[optB88-vdW//rev-vdW-DF2] the reaction SiH4* → SiH3* + H* on W(110) (remark: the same calculation in rev-vdW-DF2 missed its lab check; it probably has a faster way to split): E_TS − E_IS, with the adsorbed reactant as initial state = 0.02 eV, transition-state energy referenced to the vapour-phase reactant = -2.44 eV
[harmonic transition-state theory on optB88-vdW//rev-vdW-DF2] H2* → 2 H* on Ru(10-11) (remark: the same calculation in rev-vdW-DF2 missed its lab check on barriers; it probably has a faster way to split): log10(k_f/s⁻¹) at 200 °C = 12.9, log10(k_f/s⁻¹) at 300 °C = 12.9, log10(k_f/s⁻¹) at 400 °C = 12.9, common logarithm of the rate constant of the back reaction in s⁻¹ per site, at 300 °C and unit coverages = 7.1, log10 of the reactive sticking coefficient at 300 °C = 0.0
[optB88-vdW//rev-vdW-DF2] the reaction Ta(NH2)Cl3* → TaCl3* + NH2* on N-terminated ε-TaN(10-11) (remark: the same calculation in rev-vdW-DF2 missed its lab check): E_TS − E_IS, with the adsorbed reactant as initial state = 0.50 eV
[r²SCAN] amorphous indium gallium zinc oxide with an atomic ratio of In:Ga:Zn = 5:1:6, O atom (bonded to 1 In, 1 Ga and 2 Zn; 2.85 Å from the defect) at interstitial H (charge +1; as a hydroxyl; nearest metals Zn at 2.6 Å, Ga at 2.7 Å, Zn at 2.8 Å, Zn at 2.8 Å and In at 2.9 Å) (remark: not checked against measurements; a learned potential made the glass; without the cell's charged background, about 0.2 eV higher per unit of positive charge; with the core hole its sign may differ): initial-state ΔBE(O 1s) vs. the O mean in the defect-free film = 0.27 eV, initial-state chemical shift of the O 1s XPS binding energy from the same atom's defect-free value = -0.11 eV
[CCSD(T)-corrected RPA+rSE//r²SCAN+rVV10] aniline adsorbed on Si(100)-(2×1), with one H on each dimer atom, non-dissociative adsorption, θ = 0.85 nm⁻² (remark: not checked against measurements; the cluster correction is less sure than usual): adsorption energy, defined as E(adsorbate/surface) − E(surface) − E(free adsorbate) = -0.37 eV
[ωB97X-D3(BJ)] gaseous V(O)H, name: hydridooxovanadium: V Hirshfeld charge = 0.56 e, O Hirshfeld charge = -0.38 e, H Hirshfeld charge = -0.19 e, Hirshfeld spin population ρ_spin(V) = 2.14, Hirshfeld spin population ρ_spin(O) = -0.14, Hirshfeld spin population ρ_spin(H) = 0.00
[HSE06-D3(BJ)//r²SCAN+rVV10] monolayer h-BN, reaction HfCl4 → HfCl3* + Cl* (dissociative adsorption), 1.35 nm² cell: computed electronic gap of the thin slab model with its surface states prior to the reaction step = 6.08 eV, pre-reaction HOMO level of the slab relative to E_vac = -7.00 eV, slab LUMO energy relative to vacuum before the reaction step = -0.92 eV, computed final-state thin-slab band gap (products adsorbed, surface states included) = 3.24 eV
[r²SCAN+rVV10 with PBEsol's Born charges and ε∞] rutile TiO2 with 4 Hf for Ti in 8 formula units, one quasi-random cell, stress-free, space group Cm, the ideal rutile cell's axes a ≤ b, single domain at 0 K and fixed strain (remark: this method missed its lab check; the cell is polar, so this may be a frozen ferroelectric's response; undoped rutile TiO2 comes out much too soft): effective dielectric constant along the c axis over a ±1 MV/cm field range = 99.1, induced polarization P_ind at E = 1 MV/cm (along c, stiffer polarity) = 8.23 μC cm⁻², electrostatic energy density stored under a c-axis field of 1 MV/cm in the stiffer sense = 3.98 J/cm³, induced polarization P_ind at E = 1 MV/cm (along c, softer polarity) = 9.14 μC cm⁻², stored energy density at 1 MV/cm along c (softer field polarity) = 4.54 J/cm³
[ωB97M-V//r²SCAN+rVV10] a-Al2O3 slab with 7.2 surface OH per nm², reaction [C5H7O2]* + Mo(NtBu)2(NMe2)2 → NMe2* + [C5H7O2]Mo(NtBu)2(NMe2)* (Mo(NtBu)2(NMe2)2 = bis(tert-butylimido)bis(dimethylamido)molybdenum) at a full inhibitor layer of acetylacetone (enol) (bound by Hacac + OH* → C5H7O2* + H2O; 3.6 per nm²), less one molecule per cell,, lateral cell area: 1.11 nm² (remark: not checked against measurements; one patch of a glass that a learned potential made; the slab has a lower form): ΔE, separated reactants → adsorbed products = 0.49 eV
[r²SCAN] low-density a-InGaZnO4 (ρ = 5.24 g/cm³), In atom (bonded to 5 O; 2.67 Å from the defect) at interstitial H (charge +1; as a hydroxyl; nearest metals Zn at 2.4 Å, In at 2.5 Å, In at 2.7 Å, In at 2.7 Å and Zn at 3.6 Å) (remark: such values missed their lab check, which had only other elements; a learned potential made the glass): ¹¹⁵In C_Q = 173 MHz, η_Q = 0.66
[LAK ΔSCF on r²SCAN geometries] amorphous indium gallium zinc oxide with an atomic ratio of In:Ga:Zn = 3:1:2, In atom (neighbours O at 2.10, 2.12, 2.17 and 2.33 Å; H at 1.85 Å; nearest metal In at 3.04 Å; 1.85 Å from the defect) at an O vacancy holding one H (charge +1; as H on metal; the missing O was bonded to 1 In and 3 Zn; nearest metals Zn at 2.0 Å, In at 2.1 Å, Zn at 2.4 Å, Zn at 2.5 Å and Zn at 3.4 Å) (remark: not checked against measurements; a learned potential made the glass; without the cell's charged background, about 0.2 eV higher per unit of positive charge): In 3d chemical shift in binding energy, referenced to the average of all In sites in the defect-free film = 0.23 eV
[HSE06 on r²SCAN+rVV10 geometries] bilayer 3R-MoS2 with stacking sequence AbA-BcB from bottom to top, under a normal load of 4 GPa, stacking sequence read from the bottom, uppercase = anion (remark: not checked against measurements): energy splitting of the two highest occupied bands at K = 112 meV, interlayer electrostatic potential difference (top minus bottom, averaged over each layer's atoms) = -97.3 mV
[r²SCAN] platinum (Pt) (Fm-3m), Cl bound to a monovacancy, Cl adjacent to 9 Pt (remark: run without spin, though r2SCAN would give the crystal moments): closest Cl-Pt contact = 2.38 angstrom, distance from Cl to the nearest ideal Pt lattice site (vacant) = 0.71 angstrom
[r²SCAN+rVV10] (Al + F)-doped rutile TiO2 (8-f.u. cell, 1 Ti replaced with Al, 1 O replaced with F), (001) epilayer, +2% biaxial strain, most stable atomic arrangement identified, sp. gr. Cm, ideal rutile crystal axes chosen so that a ≤ b (remark: not checked against measurements; undoped rutile TiO2 comes out much too soft; includes local shifts around the defects): average Ti polar off-centering along a = 0.021 angstrom, mean polar off-centring of titanium along the b axis = 0.021 angstrom, average polar displacement of Ti along c = 0.050 angstrom
[r²SCAN+rVV10] fluorinated monoclinic HfO2(-111), with 18.3 F per nm², reaction Hf(NH2)3* + F* → Hf vacancy + HfF(NH2)3(g) at a top Hf atom (originally bonded to already come out onto the surface, 6.3 Å from its site, and has 6 F), in a rebuilt form of the surface, 1.31 nm² cell (remark: not checked against measurements; the surface has many rebuilt forms, and lower ones may exist; the surface is metastable, as it has a lower form): energy required for desorption of the etch product = 4.20 eV
[harmonic transition-state theory on RPBE//rev-vdW-DF2] the reaction RuF5* + SiI3* → RuF4* + SiFI3* on Ru/Si-terminated CsCl-type RuSi(110) (remark: only an estimate, as no saddle converged; further bonds break past the saddle): log10 of the site-normalized forward rate constant in s⁻¹ at unit coverages, 200 °C = -1.0, log10 of the site-normalized forward rate constant in s⁻¹ at unit coverages, 300 °C = 1.0, log10 of the site-normalized forward rate constant in s⁻¹ at unit coverages, 400 °C = 2.3, common logarithm of the rate constant of the back reaction in s⁻¹ per site, at 300 °C and unit coverages = 8.6